DFT results

PBE0@PBE predicts that Sn2S3Se [P3m1] (-1% biaxial strain in the (0001) plane) has a calculated smallest direct gap of 2.470 eV.
DFT-PBE gives tetragonal Sr2HfTiO6 [P4/mmm] a volume of 13 Å³/atom.
PBE0@PBE gives rocksalt lead telluride [Fm-3m] (-0.5% biaxial strain in the (001) plane) a calculated smallest direct gap of 1.558 eV. Experiment gives unstrained PbTe (rocksalt, Fm-3m) a smallest direct gap of 0.32 eV (300 K).
r²SCAN+rVV10 predicts that orthorhombic Bi2FeAlO6 [Pmm2] (remark: not the ground state; doubtful) has an electron effective mass of 2.73 m_e.